Ti at the Σ19 symmetric tilt GB with boundary plane (116) and tilt axis [11̄0] in bcc Mo, substituting for Mo, 3.27 solute atoms per nm² | LAK + Landauer transport (remark: the same calculation in r2SCAN missed its lab check on pure metals' clean boundaries; may not be converged) | additional specific resistance due to the solute -0.13 fΩ m² | area-specific resistance 0.767 fΩ m² | average electron reflection coefficient 47.8 % | conductance per area from the Landauer formula 0.6234 ×10¹⁵ S/m²
silicon replacing aluminum at a Σ9 (221)/[11̄0] symmetrical tilt grain boundary in NiAl with the CsCl structure, 4.06 solute atoms per nm² | PBEsol + Landauer transport (remark: the same calculation in r2SCAN missed its lab check on pure metals' clean boundaries; a lower structure may exist; may not be converged) | additional specific resistance due to the solute -0.080 fΩ m² | area-specific resistance 0.982 fΩ m² | average electron reflection coefficient 51.1 % | conductance per area from the Landauer formula 0.5203 ×10¹⁵ S/m²
Ti-decorated (213̄1) twin boundary of hcp-Ru, substituting for Ru, 1.07 solute atoms per nm² | LAK + Landauer transport (remark: the same calculation in r2SCAN missed its lab check on pure metals' clean boundaries; may not be converged) | additional specific resistance due to the solute 0.030 fΩ m² | area-specific resistance 0.809 fΩ m² | average electron reflection coefficient 55.1 % | conductance per area from the Landauer formula 0.6818 ×10¹⁵ S/m²
P substituting for Al at the Σ9 (221)[1-10] symmetric tilt grain boundary in CsCl-type RuAl, 3.75 solute atoms per nm² | LAK + Landauer transport (remark: the same calculation in r2SCAN missed its lab check on pure metals' clean boundaries; may not be converged) | additional specific resistance due to the solute 0.178 fΩ m² | area-specific resistance 1.08 fΩ m² | average electron reflection coefficient 59.8 % | conductance per area from the Landauer formula 0.5541 ×10¹⁵ S/m²
fcc Ir asymmetric Σ75 grain boundary (3 4̄ 0)/(2 1̄1 10) (52.2°) with interstitial C, site ranked 51 of 160 from the most stable by a learned potential, 0.9 solute atoms per nm² | r2SCAN + Landauer transport (remark: this method missed its lab check on pure metals' clean boundaries) | additional specific resistance due to the solute 0.003 fΩ m² | area-specific resistance 0.590 fΩ m² | mean electron reflection probability for incidence from the (3 4̄ 0) grain 54.8 % | mean electron reflection probability for incidence from the (2 1̄1 10) grain 54.1 % | conductance per area from the Landauer formula 0.9228 ×10¹⁵ S/m²
O at the Σ11 (113)[11̄0] symmetric tilt grain boundary in fcc Rh, interstitial, 2.78 solute atoms per nm² | PBEsol + Landauer transport (remark: the same calculation in r2SCAN missed its lab check on pure metals' clean boundaries) | additional specific resistance due to the solute 0.094 fΩ m² | area-specific resistance 0.296 fΩ m² | average electron reflection coefficient 40.9 % | conductance per area from the Landauer formula 1.384 ×10¹⁵ S/m²
O at the Σ5 (210)[001] symmetric tilt grain boundary in fcc Cu, interstitial, 7.0 solute atoms per nm² | r2SCAN + Landauer transport (remark: this method missed its lab check on pure metals' clean boundaries) | additional specific resistance due to the solute 1.11 fΩ m² | area-specific resistance 1.26 fΩ m² | average electron reflection coefficient 59.3 % | conductance per area from the Landauer formula 0.4714 ×10¹⁵ S/m²